Simulation summary

r2SCAN+rVV10 run on Mn3Zn5 (space group Cmmm, #65) finished: formation energy = -0.1 eV per atom
r2SCAN, against HSE06's band edges run on In2TiO5 (space group Pnma), Zn on In's site finished: defect's donor level, below the conduction-band bottom = 2.54 eV, defect's deepest level, from the nearer band edge = 1.15 eV, dopant acceptor level above the valence-band top = 1.15 eV